Q: What does r2SCAN+rVV10 with HSE06 band edges give for the I4/mmm ZrH2(101)/P-4m2 Si3Ge(110) [diamond structure (100)] interface, fit 4 (remark: this method failed a lab check: a barrier's change between two metals on one substrate)?
A: The E_c − E_F at the interface is 0.310 eV and the E_F − E_v at the interface is 0.515 eV.

Q: What does r2SCAN+rVV10 with HSE06 band edges give for P21/m TaSe3(001) on P21/c HfO2(10-1) (remark: this method failed a lab check: a barrier's change between two metals on one substrate)?
A: The E_c − E_F at the interface is 3.35 eV and the E_F − E_v at the interface is 2.31 eV.